Calculated properties

Formula, Space group, System, Functional, Remark, Isotropic part of the ¹³⁹La hyperfine tensor [MHz], Lanthanum-139 axial hyperfine parameter b (with A∥ = a + 2b) [MHz]
hexagonal La2O3, P-3m1, "Hf on La's site next to a vacancy of O, charge 0, spin 1/2, on the O site with 4 La at a mean 2.39 Å, about Cs symmetry, nucleus: La with 6 O at 2.37 to 2.79 Å, with the most spin, mean of 2 alike", r²SCAN on HSE06 geometries, "hardly checked against measurements for such a metal; this charge is never the stable one; the orbital term is left out, and may be large; the isotropic part lacks core polarization", 42.2, -6.24